Computed values

formation of cyclo[C(CHC)CCCHCHCH]* and H* from cyclo[C(CHCH)CCCHCHCH]* on the Mo(321) facet by RPBE//rev-vdW-DF2 -> E_a from the adsorbed reactant 0.47 eV
surface reaction BH2F_ads → BH2_ads + F_ads on single-crystal Ru(0001) by rev-vdW-DF2 (remark: this method missed its lab check; a bond is so stretched that an adsorbate may be little more than its pieces) -> E_a from the adsorbed reactant 1.36 eV
the reaction CH3OH* → CH3* + OH* on Rh(111) precovered with 6.0 CO per nm², 1.01 nm² cell by r2SCAN+rVV10//rev-vdW-DF2 (remark: the same calculation in rev-vdW-DF2 missed its lab check on clean surfaces' barriers; the slab's lower magnetic state isn't used) -> E_a from the adsorbed reactant 1.72 eV, E_a of the reverse step, with the products adsorbed apart as the reference 1.65 eV, energy of the activated complex relative to the reactant in the gas phase 0.42 eV, ΔE_TS relative to the clean surface (gas-phase reference for both) -0.68 eV